Relaxed structures from a DFT study of interstitial Be at the Ga core of the 30° Shockley partial in GaSb (F-43m)

They can include metastable forms and reference structures, such as a clean host or a free molecule. Learned potentials proposed many of the starting structures, and made any amorphous part.

The defect in the dipole's cell (BeGa288Sb288), relaxed in r2SCAN:
577
Lattice="23.1983 -21.2788 1.0439 21.9976 21.2788 -0.9209 0 0 17.3492" pbc="T T T"
Sb 13.516 10.183 -0.386
Ga 31.075 11.061 -0.308
Sb 18.605 6.638 -0.195
Sb 26.129 6.621 -0.161
Ga 21.116 7.511 -0.16
Ga 28.625 7.5 -0.22
Sb 21.086 10.166 -0.173
Sb 28.592 10.152 -0.223
Ga 23.593 11.045 -0.168
Ga 16.042 11.056 -0.246
Sb 16.07 13.72 -0.216
Ga 26.093 14.586 -0.16
Sb 23.708 3.083 -0.076
Ga 18.672 3.984 -0.124
Ga 26.201 3.968 -0.103
Sb 23.593 13.701 -0.129
Ga 18.594 14.594 -0.139
Sb 26.12 17.242 -0.08
Sb 18.66 17.251 -0.049
Ga 21.181 18.152 -0.021
Ga 16.461 0.45 0.061
Ga 23.828 0.43 0.052
Sb 14.018 -0.483 0.153
Ga 14.036 -3.146 0.308
Ga 29.064 -3.102 0.268
Sb 31.693 -7.496 0.433
Sb 34.225 -3.867 0.43
Ga 11.61 -6.83 0.506
Ga 34.211 -6.556 0.533
Sb 11.628 -4.216 0.513
Sb 9.079 -7.586 0.645
Ga 6.608 -3.132 0.777
Ga 36.769 -3.024 0.933
Sb 6.65 -0.454 0.939
Ga 4.213 0.48 1.052
Sb 44.596 -0.46 1.189
Ga 42.121 0.447 1.254
Sb 4.566 3.121 1.311
Ga 7.122 3.99 1.379
Sb 36.921 -0.381 1.494
Sb 7.179 6.652 1.482
Ga 37.316 4.036 1.629
Sb 37.349 6.678 1.665
Ga 9.716 7.503 1.694
Sb 12.359 3.045 1.834
Ga 32.358 7.564 1.806
Sb 32.341 10.202 1.834
Ga 12.255 11.103 1.754
Sb 34.851 3.135 1.897
Sb 14.81 6.637 1.865
Sb 29.887 6.628 1.937
Sb 17.31 10.178 1.937
Sb 10.367 -0.676 2.009
Ga 14.866 3.977 1.951
Ga 29.953 3.971 1.998
Sb 22.373 6.624 2.017
Ga 17.329 7.519 1.958
Ga 24.875 7.503 2.008
Sb 24.842 10.156 1.997
Ga 27.341 11.035 1.954
Ga 19.827 11.052 1.993
Sb 19.841 13.71 2.033
Sb 27.332 13.686 1.989
Sb 19.941 3.091 2.069
Sb 27.465 3.086 2.067
Ga 22.443 3.97 2.08
Ga 22.351 14.595 2.051
Sb 22.402 17.252 2.14
Ga 24.909 18.15 2.117
Sb 25.127 -0.457 2.213
Sb 32.679 -0.358 2.158
Ga 20.096 0.442 2.243
Ga 27.617 0.433 2.173
Sb 17.608 -0.45 2.29
Ga 12.734 0.437 2.265
Sb 20.262 -18.167 2.392
Ga 22.766 -17.265 2.355
Sb 22.834 -14.609 2.435
Ga 25.345 -13.722 2.445
Ga 22.828 -6.643 2.443
Sb 22.768 -3.989 2.372
Ga 17.753 -3.104 2.398
Ga 25.271 -3.108 2.375
Ga 17.843 -13.718 2.5
Sb 17.85 -11.066 2.525
Sb 25.372 -11.062 2.476
Ga 20.348 -10.181 2.477
Ga 27.888 -10.177 2.522
Sb 20.327 -7.527 2.459
Sb 27.888 -7.515 2.494
Ga 15.314 -6.663 2.541
Sb 15.272 -4.009 2.486
Sb 30.378 -3.95 2.476
Ga 32.893 -3.004 2.532
Ga 30.406 -6.616 2.575
Ga 10.337 -3.265 2.619
Be 34.838 0.725 2.622
Sb 32.941 -11.094 2.687
Ga 12.85 -10.224 2.666
Sb 12.835 -7.581 2.699
Sb 35.476 -7.495 2.74
Ga 7.826 -6.717 2.831
Sb 7.841 -4.073 2.892
Ga 38.009 -6.647 2.983
Ga 8.11 0.452 2.998
Sb 38.063 -3.983 3.075
Ga 40.612 -3.128 3.172
Sb 3.05 -0.46 3.225
Ga 0.578 0.455 3.292
Sb 40.885 -0.473 3.404
Sb 8.431 3.068 3.534
Ga 38.431 0.422 3.592
Sb 38.545 3.106 3.754
Ga 10.998 3.886 3.926
Sb 10.994 6.577 3.896
Ga 36.113 7.553 3.853
Ga 33.615 4.146 4.048
Sb 33.596 6.758 3.973
Ga 13.514 7.504 4.006
Sb 13.516 10.184 3.951
Ga 31.093 11.053 4.027
Sb 18.597 6.631 4.144
Ga 28.634 7.512 4.112
Sb 28.598 10.164 4.112
Ga 16.039 11.065 4.092
Sb 16.058 13.732 4.125
Sb 16.15 3.091 4.163
Sb 31.193 3.095 4.166
Ga 18.664 3.975 4.217
Ga 26.205 3.969 4.23
Sb 26.14 6.623 4.173
Ga 21.11 7.508 4.178
Sb 21.086 10.165 4.163
Ga 23.594 11.048 4.17
Sb 23.604 13.706 4.207
Ga 18.584 14.598 4.204
Ga 26.108 14.593 4.176
Ga 31.314 0.421 4.323
Sb 23.713 3.086 4.257
Sb 18.639 17.256 4.302
Sb 26.157 17.252 4.254
Ga 21.159 18.151 4.323
Sb 21.39 -0.452 4.398
Sb 28.834 -0.452 4.376
Ga 16.291 0.445 4.429
Ga 23.875 0.435 4.373
Sb 23.998 -18.161 4.517
Ga 26.52 -17.26 4.531
Ga 21.508 -3.104 4.531
Sb 13.79 -0.477 4.547
Ga 19.03 -17.267 4.585
Sb 26.595 -14.604 4.618
Ga 21.584 -13.722 4.613
Sb 21.6 -11.065 4.643
Ga 24.106 -10.181 4.64
Sb 24.091 -7.526 4.62
Ga 19.075 -6.647 4.629
Ga 26.601 -6.647 4.647
Sb 19.017 -3.994 4.564
Sb 26.547 -3.992 4.566
Ga 14.009 -3.127 4.649
Ga 29.055 -3.096 4.605
Sb 19.085 -14.612 4.651
Ga 29.119 -13.722 4.683
Sb 29.157 -11.057 4.705
Ga 16.604 -10.186 4.705
Sb 16.582 -7.536 4.694
Sb 14.119 -11.092 4.8
Ga 31.682 -10.172 4.826
Sb 31.7 -7.494 4.769
Sb 34.255 -3.871 4.769
Ga 11.547 -6.654 4.852
Ga 34.22 -6.555 4.869
Sb 11.523 -3.984 4.866
Sb 9.072 -7.578 4.983
Ga 34.877 0.704 4.952
Ga 6.668 -3.145 5.109
Sb 6.915 -0.478 5.216
Ga 36.823 -3.063 5.251
Ga 4.415 0.452 5.343
Sb 44.51 -0.46 5.559
Ga 42.032 0.447 5.64
Sb 4.593 3.11 5.637
Sb 37.129 -0.444 5.717
Ga 7.136 3.981 5.698
Sb 7.19 6.646 5.806
Ga 37.325 4.061 5.934
Sb 37.361 6.696 6.002
Ga 9.722 7.503 6.024
Sb 34.878 3.141 6.097
Ga 12.255 11.103 6.091
Sb 12.32 3.026 6.191
Sb 14.798 6.621 6.207
Ga 32.358 7.563 6.179
Sb 32.342 10.202 6.186
Ga 14.846 3.954 6.296
Ga 29.931 3.987 6.316
Sb 29.88 6.64 6.278
Ga 17.319 7.509 6.296
Ga 24.877 7.502 6.34
Sb 17.307 10.171 6.27
Sb 24.841 10.154 6.333
Ga 19.826 11.047 6.329
Ga 27.34 11.03 6.293
Sb 27.326 13.68 6.333
Sb 32.797 -0.356 6.41
Sb 19.946 3.092 6.403
Sb 27.452 3.086 6.408
Ga 22.447 3.971 6.414
Sb 22.376 6.624 6.352
Sb 19.844 13.705 6.365
Ga 22.355 14.594 6.383
Ga 24.918 18.155 6.441
Ga 20.119 0.442 6.538
Ga 27.586 0.432 6.536
Sb 22.411 17.251 6.467
Sb 17.64 -0.456 6.56
Sb 25.103 -0.457 6.57
Sb 20.25 -18.167 6.738
Ga 22.757 -17.265 6.699
Sb 22.767 -3.989 6.714
Ga 17.755 -3.108 6.721
Ga 25.268 -3.108 6.713
Sb 22.827 -14.609 6.775
Ga 17.853 -13.707 6.834
Ga 25.337 -13.716 6.785
Sb 25.369 -11.059 6.813
Ga 20.352 -10.176 6.818
Sb 20.326 -7.523 6.803
Sb 27.888 -7.515 6.83
Ga 22.828 -6.643 6.783
Sb 15.275 -4.014 6.805
Sb 30.379 -3.953 6.805
Ga 32.889 -2.993 6.842
Ga 12.568 0.421 6.767
Sb 17.854 -11.058 6.866
Ga 27.886 -10.176 6.862
Ga 15.32 -6.668 6.865
Ga 30.406 -6.618 6.908
Sb 32.943 -11.095 7.022
Ga 12.85 -10.228 6.967
Sb 12.839 -7.588 6.963
Sb 35.472 -7.496 7.081
Ga 10.307 -3.261 7.145
Ga 7.82 -6.728 7.176
Ga 38.002 -6.644 7.336
Sb 7.818 -4.088 7.266
Sb 38.046 -3.981 7.441
Ga 40.589 -3.114 7.524
Sb 3.103 -0.453 7.486
Ga 7.938 0.478 7.504
Ga 0.626 0.455 7.572
Sb 10.29 -0.669 7.757
Sb 40.762 -0.451 7.8
Ga 38.273 0.478 7.95
Sb 8.392 3.09 7.89
Sb 38.508 3.138 8.092
Sb 10.983 6.583 8.237
Ga 36.106 7.564 8.189
Ga 10.976 3.897 8.276
Ga 33.645 4.004 8.294
Sb 33.624 6.661 8.306
Ga 13.508 7.505 8.345
Sb 13.516 10.183 8.288
Ga 16.042 11.056 8.429
Ga 31.077 11.058 8.364
Ga 31.4 0.468 8.523
Sb 16.169 3.088 8.499
Sb 31.177 3.115 8.484
Sb 18.605 6.638 8.48
Sb 26.129 6.621 8.512
Ga 21.116 7.511 8.515
Ga 28.624 7.504 8.455
Sb 21.086 10.166 8.501
Sb 28.592 10.154 8.452
Ga 23.593 11.045 8.508
Sb 16.069 13.721 8.459
Sb 23.593 13.701 8.546
Ga 18.593 14.596 8.535
Ga 26.093 14.585 8.515
Sb 23.704 3.083 8.597
Ga 18.672 3.985 8.551
Ga 26.197 3.969 8.57
Sb 26.12 17.241 8.595
Sb 18.657 17.254 8.625
Sb 21.337 -0.452 8.744
Sb 28.907 -0.447 8.683
Ga 16.461 0.45 8.736
Ga 23.827 0.43 8.718
Ga 21.179 18.153 8.654
Sb 24.01 -18.162 8.847
Sb 14.018 -0.483 8.828
Ga 19.014 -17.269 8.926
Ga 26.53 -17.264 8.857
Sb 26.599 -14.607 8.946
Sb 19.002 -3.989 8.903
Sb 26.552 -3.987 8.901
Ga 21.495 -3.103 8.868
Ga 29.063 -3.095 8.933
Sb 19.078 -14.612 8.991
Ga 21.579 -13.724 8.953
Ga 29.125 -13.734 9.014
Sb 21.602 -11.067 8.981
Sb 29.157 -11.067 9.04
Ga 16.593 -10.187 9.044
Ga 24.108 -10.181 8.979
Sb 16.566 -7.535 9.035
Sb 24.095 -7.525 8.957
Ga 19.061 -6.644 8.969
Ga 26.606 -6.643 8.982
Ga 14.037 -3.146 8.983
Sb 14.095 -11.066 9.139
Sb 31.691 -7.501 9.107
Sb 34.224 -3.874 9.099
Ga 31.68 -10.179 9.162
Ga 11.61 -6.831 9.181
Ga 34.209 -6.56 9.208
Sb 11.628 -4.217 9.188
Sb 9.08 -7.588 9.319
Ga 6.608 -3.133 9.453
Ga 36.77 -3.04 9.607
Sb 6.649 -0.455 9.614
Ga 4.213 0.479 9.727
Sb 44.589 -0.459 9.865
Ga 42.11 0.444 9.929
Sb 4.566 3.12 9.986
Sb 36.944 -0.398 10.095
Ga 7.121 3.989 10.054
Sb 7.178 6.651 10.157
Ga 37.317 4.05 10.302
Sb 37.353 6.689 10.339
Ga 9.715 7.502 10.369
Ga 12.255 11.099 10.429
Sb 12.359 3.045 10.509
Sb 34.829 3.223 10.502
Sb 14.81 6.637 10.539
Ga 32.361 7.559 10.474
Sb 32.342 10.199 10.506
Ga 14.866 3.977 10.626
Sb 29.886 6.633 10.612
Ga 17.329 7.519 10.633
Sb 17.31 10.178 10.612
Ga 27.342 11.034 10.63
Sb 10.367 -0.676 10.684
Sb 19.942 3.091 10.744
Sb 27.459 3.087 10.74
Ga 29.943 3.978 10.674
Sb 22.375 6.623 10.692
Ga 24.877 7.502 10.683
Sb 24.843 10.155 10.672
Ga 19.827 11.052 10.667
Sb 19.841 13.71 10.706
Sb 27.332 13.685 10.664
Ga 22.351 14.595 10.726
Sb 32.517 -0.438 10.775
Ga 27.605 0.433 10.829
Ga 22.445 3.97 10.756
Sb 22.402 17.252 10.815
Ga 24.909 18.15 10.792
Sb 25.118 -0.457 10.88
Ga 12.735 0.437 10.94
Ga 20.099 0.442 10.917
Ga 22.762 -17.268 11.031
Sb 22.767 -3.989 11.046
Ga 25.268 -3.108 11.047
Sb 17.611 -0.45 10.965
Sb 20.259 -18.169 11.066
Sb 22.831 -14.612 11.11
Ga 25.342 -13.726 11.12
Sb 20.327 -7.526 11.134
Ga 22.828 -6.643 11.116
Sb 30.35 -3.978 11.147
Ga 17.754 -3.104 11.073
Ga 17.846 -13.711 11.175
Sb 17.852 -11.061 11.2
Sb 25.367 -11.068 11.15
Ga 20.35 -10.178 11.152
Ga 27.882 -10.187 11.196
Sb 27.875 -7.528 11.168
Ga 15.314 -6.664 11.215
Ga 30.391 -6.638 11.249
Sb 15.273 -4.009 11.161
Ga 32.86 -3.053 11.196
Ga 12.849 -10.224 11.342
Ga 10.337 -3.266 11.294
Ga 34.809 0.705 11.302
Sb 32.94 -11.096 11.361
Sb 12.835 -7.582 11.374
Sb 35.476 -7.5 11.413
Ga 7.827 -6.719 11.505
Sb 7.842 -4.075 11.566
Ga 38.008 -6.652 11.662
Ga 8.11 0.452 11.673
Sb 38.061 -3.99 11.751
Ga 40.611 -3.129 11.848
Sb 3.048 -0.46 11.9
Ga 0.575 0.454 11.967
Sb 40.876 -0.474 12.086
Ga 38.406 0.387 12.211
Sb 8.432 3.068 12.209
Sb 38.532 3.08 12.419
Ga 36.111 7.552 12.529
Ga 10.998 3.885 12.601
Sb 10.994 6.576 12.571
Sb 13.516 10.183 12.627
Ga 33.62 4.163 12.663
Sb 33.589 6.772 12.658
Ga 13.514 7.503 12.682
Ga 31.095 11.049 12.701
Sb 16.15 3.09 12.838
Sb 31.201 3.09 12.827
Sb 18.598 6.63 12.818
Sb 26.142 6.622 12.849
Ga 28.636 7.511 12.79
Sb 21.087 10.165 12.837
Sb 28.599 10.163 12.789
Ga 23.595 11.047 12.844
Ga 16.039 11.063 12.769
Sb 16.059 13.73 12.802
Ga 31.242 0.409 12.927
Sb 23.716 3.085 12.935
Ga 18.665 3.974 12.892
Ga 26.208 3.967 12.909
Ga 21.11 7.508 12.853
Sb 23.604 13.705 12.881
Ga 18.585 14.595 12.879
Ga 26.108 14.592 12.851
Sb 26.157 17.252 12.928
Ga 23.879 0.435 13.049
Sb 18.64 17.252 12.974
Ga 21.159 18.15 12.998
Sb 21.393 -0.451 13.073
Sb 28.782 -0.461 13.052
Ga 16.293 0.445 13.104
Sb 23.996 -18.162 13.192
Ga 26.518 -17.262 13.206
Sb 19.018 -3.993 13.239
Sb 26.537 -3.998 13.24
Ga 21.509 -3.104 13.206
Sb 13.792 -0.477 13.222
Ga 19.016 -17.276 13.255
Sb 19.08 -14.618 13.325
Sb 26.593 -14.605 13.293
Ga 21.58 -13.727 13.287
Sb 21.597 -11.07 13.318
Ga 24.103 -10.186 13.315
Sb 24.085 -7.53 13.295
Ga 26.595 -6.653 13.321
Ga 19.075 -6.646 13.305
Ga 14.01 -3.127 13.324
Ga 29.043 -3.104 13.277
Ga 29.117 -13.725 13.358
Sb 29.155 -11.061 13.379
Ga 16.604 -10.185 13.381
Sb 16.582 -7.536 13.369
Sb 31.695 -7.501 13.443
Sb 34.243 -3.881 13.436
Sb 14.119 -11.092 13.476
Ga 31.68 -10.178 13.502
Ga 11.547 -6.655 13.527
Ga 34.217 -6.566 13.542
Sb 11.523 -3.984 13.541
Sb 9.073 -7.58 13.658
Ga 6.669 -3.146 13.783
Ga 34.86 0.695 13.81
Ga 36.81 -3.076 13.926
Sb 6.915 -0.479 13.89
Ga 4.415 0.452 14.017
Sb 44.508 -0.46 14.235
Ga 42.03 0.447 14.313
Sb 4.594 3.11 14.312
Sb 37.146 -0.458 14.401
Ga 7.136 3.982 14.372
Sb 7.19 6.647 14.482
Ga 37.334 4.042 14.604
Sb 37.359 6.683 14.675
Ga 9.722 7.503 14.7
Sb 34.856 3.192 14.77
Ga 12.255 11.103 14.767
Sb 12.32 3.026 14.866
Sb 14.798 6.62 14.882
Ga 32.354 7.567 14.861
Sb 17.308 10.169 14.946
Sb 32.341 10.204 14.867
Sb 32.685 -0.393 15.04
Ga 14.846 3.953 14.971
Ga 29.951 3.974 14.99
Sb 22.377 6.624 15.027
Sb 29.882 6.63 14.956
Ga 17.32 7.508 14.971
Ga 24.878 7.501 15.015
Sb 24.842 10.154 15.008
Ga 19.826 11.045 15.003
Ga 27.34 11.03 14.968
Sb 19.845 13.704 15.039
Sb 27.326 13.68 15.008
Sb 19.947 3.091 15.079
Sb 27.463 3.087 15.087
Ga 22.448 3.97 15.091
Ga 22.356 14.593 15.058
Sb 22.412 17.251 15.141
Ga 24.918 18.156 15.115
Sb 17.643 -0.456 15.236
Ga 20.122 0.442 15.214
Ga 27.579 0.434 15.225
Sb 25.099 -0.459 15.254
Sb 20.243 -18.167 15.409
Ga 22.752 -17.266 15.373
Sb 22.825 -14.61 15.45
Sb 22.765 -3.99 15.39
Ga 17.756 -3.108 15.397
Ga 25.267 -3.11 15.391
Ga 12.568 0.421 15.441
Ga 17.85 -13.712 15.508
Ga 25.335 -13.718 15.46
Sb 17.852 -11.062 15.541
Sb 25.367 -11.061 15.488
Ga 20.35 -10.179 15.493
Ga 27.885 -10.179 15.536
Sb 20.325 -7.526 15.478
Sb 27.884 -7.518 15.505
Ga 15.32 -6.667 15.54
Ga 22.826 -6.645 15.459
Sb 15.275 -4.014 15.48
Sb 30.368 -3.958 15.48
Ga 32.883 -3.025 15.518
Ga 12.85 -10.228 15.643
Sb 12.839 -7.587 15.638
Ga 30.403 -6.623 15.582
Sb 32.943 -11.095 15.698
Sb 35.472 -7.495 15.756
Ga 10.307 -3.261 15.819
Ga 7.82 -6.728 15.85
Sb 7.818 -4.088 15.94
Ga 38.002 -6.644 16.013
Sb 38.044 -3.978 16.119
Ga 40.592 -3.121 16.198
Sb 3.105 -0.453 16.16
Ga 0.629 0.456 16.245
Ga 7.938 0.478 16.178
Sb 10.29 -0.669 16.431
Sb 40.774 -0.46 16.478
Sb 8.393 3.091 16.565
Ga 38.284 0.449 16.667
Sb 38.504 3.119 16.77
Sb 10.984 6.584 16.912
Ga 36.114 7.565 16.864
Ga 10.976 3.897 16.95
Ga 33.667 4.02 17.037
Sb 33.628 6.674 16.99
Ga 13.508 7.505 17.02
Sb 16.169 3.088 17.174
Sb 31.2 3.098 17.164
Ga 31.401 0.44 17.261
Sb 21.339 -0.452 17.423
Sb 28.902 -0.455 17.373
Ga 34.672 0.811 17.35
Sb 24.009 -18.161 17.52
Ga 26.53 -17.263 17.531
Ga 21.496 -3.103 17.544
Ga 19.011 -17.274 17.601
Sb 26.6 -14.606 17.62
Ga 21.577 -13.727 17.628
Sb 24.095 -7.526 17.633
Ga 19.061 -6.644 17.644
Sb 19.002 -3.989 17.579
Sb 26.553 -3.989 17.578
Sb 19.075 -14.617 17.665
Ga 29.126 -13.733 17.689
Sb 21.6 -11.07 17.656
Sb 29.158 -11.065 17.715
Ga 16.595 -10.186 17.719
Ga 24.107 -10.183 17.655
Sb 16.567 -7.534 17.71
Ga 26.606 -6.645 17.659
Sb 14.098 -11.066 17.813
Ga 31.681 -10.176 17.838
